First-principles data

1. Mg2Zn2S3Te (Amm2, orthorhombic): r2SCAN+D3(BJ) hole mass (harmonic mean over directions) 0.451 m_e
2. BaSrScSbO6 (F-43m): LDA hole mass (harmonic mean over directions) 1.111 m_e, shear modulus (Hill average) 104.2 GPa, Young's modulus (Hill average) 259.1 GPa, highest zone-centre vibration of the computed cell 806.1 cm⁻¹, Poisson's ratio (Hill average) 0.244, longitudinal speed of sound in a polycrystal 7.051 km/s
3. BaLa2O4 (Fd-3m, cubic): r²SCAN hole mass (harmonic mean over directions) 1.342 m_e
4. InGa2Al2P5 (Imm2, orthorhombic): LDA hole mass (harmonic mean over directions) 0.282 m_e
5. Rb4Li2BiSb (Amm2): LDA hole mass (harmonic mean over directions) 2.856 m_e, energy of mixing from Rb2LiBi and Rb2LiSb in the Cmcm structure 0.229 meV/atom
6. Rb2Li2SeTe (P4mm, tetragonal): PBEsol (remark: doubtful) hole mass (harmonic mean over directions) 0.796 m_e
7. P2Se (P21/m, monoclinic): BEEF-vdW (remark: doubtful: the gap is so narrow that the bands may be inverted) hole mass (harmonic mean over directions) 0.334 m_e
8. ScAlF6 (R-3): PBEsol (remark: doubtful) hole mass (harmonic mean over directions) 2.985 m_e
9. MgZn2S2Se (I-4m2): GLLB-SC hole mass (harmonic mean over directions) 0.504 m_e
10. InGaS2 (R3m): TASK hole mass (harmonic mean over directions) 0.649 m_e
11. Bi4Sb2S3 (P-3m1, trigonal): r2SCAN+rVV10 hole mass (harmonic mean over directions) 0.210 m_e
12. In2Te2BrI (Cm, monoclinic): rVV10 hole mass (harmonic mean over directions) 0.465 m_e, shear modulus (Hill average) 7.23 GPa, Young's modulus (Hill average) 18.75 GPa, Poisson's ratio (Hill average) 0.297
13. TlYTe2 (R3m, rhombohedral): PBEsol (remark: doubtful: the gap is so narrow that the bands may be inverted) hole mass (harmonic mean over directions) 0.209 m_e
14. Ag4Au4Se3S (Cm, monoclinic): optB86b-vdW hole mass (harmonic mean over directions) 0.380 m_e
15. Cd3Zn2SeSTe3 (Cm): TM hole mass (harmonic mean over directions) 0.213 m_e
16. SnSi4O9 (C2, monoclinic): r²SCAN hole mass (harmonic mean over directions) 2.974 m_e